{"compound": "trigonal Re2 S3 Ta2 Te5", "space_group": "#156", "method": "rVV10", "ΔHf [eV per atom]": -0.20}
{"compound": "orthorhombic Al1 Ir6 Zn5", "space_group": "#71", "method": "hybrid DFT (HSE06)", "ΔHf [eV per atom]": -0.40}
{"compound": "tetragonal Ge1 Ni1 O1 S1", "space_group": "#129", "method": "DFT-LDA", "remark": "doubtful: it includes the strain energy of another functional's geometry", "ΔHf [eV per atom]": -0.67}
{"compound": "trigonal Se5 Sn1 Te1 Zn5", "space_group": "#156", "method": "PET-MAD-S 1.6 (machine-learned potential)", "ΔHf [eV per atom]": -0.54}
{"compound": "tetragonal Ge3 La1 Mg4", "space_group": "#123", "method": "vdW-DF-C09", "ΔHf [eV per atom]": -0.44}
{"compound": "rhombohedral Ga3 Mg1 Ru4", "space_group": "#166", "method": "RPA@r2SCAN", "ΔHf [eV per atom]": -0.24}
{"compound": "tetragonal H1 I1 Na2", "space_group": "#123", "method": "SCAN", "ΔHf [eV per atom]": -0.73}
{"compound": "cubic carbon monoxide", "space_group": "#225", "method": "optPBE-vdW", "ΔHf [eV per atom]": 2.10}
{"compound": "rhombohedral Ca1 Ge1 H6", "space_group": "#148", "method": "DFT (PBEsol)", "ΔHf [eV per atom]": 0.02}
{"compound": "rhombohedral K1 Li3 S2", "space_group": "#166", "method": "vdW-DF-C09", "ΔHf [eV per atom]": -1.42}
{"compound": "Ba2Au5Sb2P", "space_group": "P-4m2", "method": "DFT (r2SCAN)", "ΔHf [eV per atom]": -0.55}
{"compound": "cubic Fe1 In1 Mn6 O2", "space_group": "#225", "method": "hybrid DFT (HSE06)", "remark": "doubtful: it includes the strain energy of another functional's geometry", "ΔHf [eV per atom]": -0.40}
{"compound": "trigonal Br1 H1 I1 Lu1", "space_group": "#156", "method": "DFT-LDA", "remark": "doubtful: it includes the strain energy of another functional's geometry", "ΔHf [eV per atom]": -1.61}
{"compound": "Lu3Ta2N5O2", "space_group": "I4/mmm", "method": "DFT (r2SCAN)", "ΔHf [eV per atom]": -1.96}
{"compound": "cubic yttrium bismuthide", "space_group": "#221", "method": "rMS-RPBEl", "ΔHf [eV per atom]": -0.71, "measured": "YBi (NaCl type, Fm-3m): formation enthalpy = -44 kcal/mol"}
{"compound": "rhombohedral N3 P5 Pb4", "space_group": "#146", "method": "DFT (PBEsol)", "ΔHf [eV per atom]": 0.22}
{"compound": "rhombohedral Hg1 Li2 Mg1 N2", "space_group": "#160", "method": "rev-vdW-DF2", "remark": "doubtful: it includes the strain energy of another functional's geometry", "ΔHf [eV per atom]": -0.23}
{"compound": "trigonal Li2 P2 Sn1", "space_group": "#164", "method": "hybrid DFT (HSE06)", "remark": "doubtful: it includes the strain energy of another functional's geometry", "ΔHf [eV per atom]": -0.32}
{"compound": "monoclinic Al1 Mg2", "space_group": "#11", "method": "hybrid DFT (HSE06)", "ΔHf [eV per atom]": 0.03}
{"compound": "orthorhombic Cu1 Sn2 Te3", "space_group": "#71", "method": "DFT (PBEsol)", "ΔHf [eV per atom]": -0.14}
{"compound": "trigonal Ge1 In1 O3", "space_group": "#162", "method": "LAK", "ΔHf [eV per atom]": -1.81}
{"compound": "triclinic C2 K1 Rb1", "space_group": "#2", "method": "DFT (r2SCAN)", "ΔHf [eV per atom]": 0.14}
{"compound": "rhombohedral B2 Bi1 O7 Sb1 Sr1", "space_group": "#146", "method": "DFT (r2SCAN)", "ΔHf [eV per atom]": -2.24}
{"compound": "hexagonal Se3 Te1 Ti2", "space_group": "#187", "method": "rev-vdW-DF2", "ΔHf [eV per atom]": -0.90}
{"compound": "tetragonal Co3 Ta1", "space_group": "#139", "method": "DFT (r2SCAN)", "ΔHf [eV per atom]": -0.01}
{"compound": "Ta2Ti3Si4", "space_group": "P21/c", "method": "revTPSS", "remark": "doubtful: it includes the strain energy of another functional's geometry", "ΔHf [eV per atom]": -0.84}
{"compound": "orthorhombic Ca1 Pb2 S4 Sr1", "space_group": "#74", "method": "DFT (r2SCAN)", "ΔHf [eV per atom]": -1.55}
{"compound": "In4Ga2P3As3", "space_group": "P-4m2", "method": "PBEsol+D3(BJ)", "remark": "doubtful: it includes the strain energy of another functional's geometry", "ΔHf [eV per atom]": -0.17}
{"compound": "Cd2Sn2HgTe5", "space_group": "Cm", "method": "DFT (r2SCAN)", "ΔHf [eV per atom]": -0.29}
{"compound": "monoclinic Ba2 Cl2 O2 Zn1", "space_group": "#12", "method": "hybrid DFT (HSE06)", "ΔHf [eV per atom]": -2.40}
{"compound": "monoclinic H1 In1 O1 Se1", "space_group": "#11", "method": "hybrid DFT (HSE06)", "remark": "doubtful: it includes the strain energy of another functional's geometry", "ΔHf [eV per atom]": -1.02}
{"compound": "orthorhombic Al2 Lu3 N1 Sc3", "space_group": "#42", "method": "DFT (PBEsol)", "ΔHf [eV per atom]": -0.66}